Computed values

| crystal | space group | method | result |
|---|---|---|---|
| CaCuF4 | Pnc2 | r2SCAN+U | Cu 3d orbital occupancy per atom 9.1; occupied Cu 3d band center relative to the valence band maximum -3.14 eV; F 2p orbital occupancy per atom 5.8; occupied F 2p band center relative to the valence band maximum -3.01 eV |
| CuCr4TiSe8 | No. 216 | r²SCAN | Se 4p orbital occupancy per atom 4.7; centroid of the occupied Se 4p PDOS (EF = 0) -3.58 eV |
| YAuAl4Ge2 | No. 166 | r²SCAN | Ge 4s orbital occupancy per atom 1.3; centroid of the occupied Ge 4s PDOS (EF = 0) -9.48 eV; Ge 4p orbital occupancy per atom 3.2; centroid of the occupied Ge 4p PDOS (EF = 0) -3.44 eV |
| CsTlPbF4 | I4mm | r²SCAN | Pb 6s orbital occupancy per atom 1.8; occupied Pb 6s band center relative to the valence band maximum -5.28 eV; Pb 6p orbital occupancy per atom 0.8; occupied Pb 6p band center relative to the valence band maximum -4.23 eV; F 2p orbital occupancy per atom 5.7; occupied F 2p band center relative to the valence band maximum -3.33 eV |
| GdY2PdPt2In3 | Amm2 | r²SCAN | Gd 5d orbital occupancy per atom 2.1; centroid of the occupied Gd 5d PDOS (EF = 0) -2.58 eV; Gd 4f orbital occupancy per atom 7.1; centroid of the occupied Gd 4f PDOS (EF = 0) -5.25 eV; Y 4d orbital occupancy per atom 2.0; centroid of the occupied Y 4d PDOS (EF = 0) -2.51 eV |
| Rb3Hg2MnCl9 | P-3m1 | r2SCAN+U+rVV10 | Rb 4p orbital occupancy per atom 6.0; occupied Rb 4p band center relative to the valence band maximum -9.94 eV; Hg 5d orbital occupancy per atom 10; occupied Hg 5d band center relative to the valence band maximum -6.23 eV; Mn 3d orbital occupancy per atom 5.2; occupied Mn 3d band center relative to the valence band maximum -3.30 eV |
| Hf3Al3N | Fd-3m | r²SCAN | Hf 5d orbital occupancy per atom 3.0; centroid of the occupied Hf 5d PDOS (EF = 0) -2.43 eV; Al 3p orbital occupancy per atom 2.3; centroid of the occupied Al 3p PDOS (EF = 0) -3.73 eV; N 2p orbital occupancy per atom 4.1; centroid of the occupied N 2p PDOS (EF = 0) -5.02 eV |
| SrNi5Sn3 | No. 63 | r²SCAN | Ni 3d orbital occupancy per atom 9.0; centroid of the occupied Ni 3d PDOS (EF = 0) -1.74 eV; Sn 5s orbital occupancy per atom 1.5; centroid of the occupied Sn 5s PDOS (EF = 0) -7.96 eV; Sn 5p orbital occupancy per atom 3.2; centroid of the occupied Sn 5p PDOS (EF = 0) -3.21 eV |
| InBi5 | Cmmm | r2SCAN+rVV10 | In 5s orbital occupancy per atom 1.7; centroid of the occupied In 5s PDOS (EF = 0) -4.36 eV; In 5p orbital occupancy per atom 1.5; Bi 6s orbital occupancy per atom 1.9; centroid of the occupied Bi 6s PDOS (EF = 0) -10.84 eV; Bi 6p orbital occupancy per atom 3.0 |
| BaIn4Ge2 | No. 136 | r²SCAN | Ba 5p orbital occupancy per atom 6.0; centroid of the occupied Ba 5p PDOS (EF = 0) -14.24 eV; In 5s orbital occupancy per atom 1.3; centroid of the occupied In 5s PDOS (EF = 0) -4.88 eV; In 5p orbital occupancy per atom 1.8; centroid of the occupied In 5p PDOS (EF = 0) -3.88 eV |
| AgNi2F6 | No. 136 | r2SCAN+U | Ag 4d orbital occupancy per atom 9.3; occupied Ag 4d band center relative to the valence band maximum -2.43 eV; Ni 3d orbital occupancy per atom 8.1; occupied Ni 3d band center relative to the valence band maximum -2.29 eV; F 2p orbital occupancy per atom 5.7; occupied F 2p band center relative to the valence band maximum -3.66 eV |
| CaCu10Ag | No. 47 | r²SCAN | Cu 3d orbital occupancy per atom 9.8; centroid of the occupied Cu 3d PDOS (EF = 0) -2.98 eV; Ag 4d orbital occupancy per atom 9.9; centroid of the occupied Ag 4d PDOS (EF = 0) -4.55 eV |